First-principles data

Crystal, Space group, System, Functional, Remark, Result
InCdTi10, #12, -, HSE06, -, DOS within ~0.4 eV of EF 0.814 states/eV per atom; VRH shear modulus G 58.68 GPa; VRH-averaged elastic modulus E 150.3 GPa; frequency of the highest optical mode at Γ in the computed cell 282.9 1/cm; energy relative to the composition-weighted average of Ti5In and Ti5Cd in their Cmmm forms -5.046 meV atom⁻¹; Poisson's ratio (Voigt–Reuss–Hill average) 0.281
Mo2SnS5Se, #8, under biaxial strain of -3% in the (001) plane, r2SCAN+rVV10, without LO-TO splitting, highest optical phonon frequency at Γ 464 1/cm
KCsAsH, #156, -, HSE06, -, atomic volume 34.7 A^3/atom
Be4Se3O, #215, uniaxially strained by +2% along [110], PBEsol, -, calculated lowest direct band-gap energy E_dir 1.483 eV
NiRh2Sb, #139, -, HISS, -, calculated Eg 0.00 eV
Ga4B2As3Sb3, P3m1, +0.5% biaxial strain in the (0001) plane, N12, -, calculated Eg 0.00 eV
ZrLiNaF6, #149, -, vdW-DF3-opt2, -, atomic volume 12.6 A^3/atom
magnesium germanium nitride, #160, "(10-10) biaxial strain, ε∥ = +3%, ε⊥ = 0", r2SCAN, -, strain energy 21.41 meV atom⁻¹; average in-plane stress (tensile positive) 9.160 GPa